{"compound": "aluminum diboride (AlB2)", "space_group": "P6/mmm", "method": "DFT (r2SCAN)", "nearest-neighbour B–B distance [angstrom]": 1.73, "Al–B nearest-neighbor distance [angstrom]": 2.38}